Computed values

amorphous InGaZnO4, O atom (bonded to 2 In, 1 Ga and 1 Zn; 3.38 Å from the defect) at an O vacancy holding one H (charge +1; as H on metal; the missing O was bonded to 1 In, 1 Ga and 2 Zn; nearest metals Zn at 2.1 Å, Ga at 2.1 Å, In at 2.1 Å, Zn at 2.3 Å and Zn at 3.3 Å) by HSE06 on r2SCAN geometries (remark: such values missed their lab check; a learned potential made the glass) => quadrupole coupling C_Q of ¹⁷O 3.48 MHz